a bilayer of WSSe (Se-W-S from the bottom) on WSSe (S-W-Se from the bottom) sliding from AbA BcB to AbA CaC stacking, under a vertical pressure of 1 GPa, sites lettered from the bottom, anions in capitals; LDA (remark: not checked against measurements); 2D elastic constant C11 of one layer 145.8 N/m; 2D elastic constant C12 of one layer 27.4 N/m
bilayer of ZrSSe (S-Zr-Se from the bottom) on ZrSSe (Se-Zr-S from the bottom) sliding from AcB CaB to AcB AbC stacking, sites lettered from the bottom, anions in capitals; LDA (remark: not checked against measurements); 2D elastic constant C11 of one layer 74.7 N/m; 2D elastic constant C12 of one layer 15.0 N/m